bare Ru(10-10), recoil ejection of Ru from the surface, kick 25° from the outward normal at a random open azimuth to the Ru atom, which has 8 Ru-Ru bonds to the surface and is outermost, 0.92 nm² cell at 0 K, one trajectory after a recoil of 11.24 eV
functional: r2SCAN molecular dynamics
upward displacement of the Ru atom at 128.13 fs: 3.53 Å
upward displacement of the Ru atom at 162.59 fs: 4.03 Å
upward displacement of the Ru atom at 201.72 fs: 4.51 Å